Simulation summary

Crystal; Symmetry; System; Functional; Remark; Result
monoclinic NiTaHfSi₂; C2/m, no. 12; -; DFT (LDA); -; density of states N(E) averaged over approximately EF ± 0.2 eV 0.493 states/eV per atom
orthorhombic Al₃Au₂IrZrHf₂; Amm2, no. 38; titanium at the zirconium position (Ti_Zr), 1 in 4; DFT (LDA); doubtful: it includes the strain energy of another functional's geometry; substitution energy 0.62 eV
monoclinic SiSSe; P2₁/c, no. 14; two-dimensional crystal, 3 layers; r2SCAN+D3(BJ); -; VBM depth below vacuum 6.42 eV
tetragonal BiIn₂AgTe₂; I4̄m2, no. 119; -; DFT (LDA); -; mean atomic volume 33.9 Å3/atom
VMnFeCo; F-43m; neutral Co vacancy, 32-atom cell; DFT-r2SCAN; doubtful; "density of states N(E) averaged over approximately EF ± 0.4 eV 0.378 states/eV per atom; electron spin polarization in an energy window around EF 21.69 %; total spin magnetic moment of the cell 37.01 μB; largest single-site spin moment (m_max) 3.212 μB"
rhombohedral Ga₃IrZrHf; R3m, no. 160; -; DFT-HSE06; -; calculated band gap 0.00 eV
(010)-oriented orthorhombic ordered BaSn₀.₅Ge₀.₅ surface; Amm2, no. 38; 7.7 Å film; MGGAC; -; density of states N(E) averaged over approximately EF ± 0.2 eV 0.880 states/eV per atom
cubic AlCuNiNb; F4̄3m, no. 216; -; r2SCAN+rVV10; -; calculated band gap 0.00 eV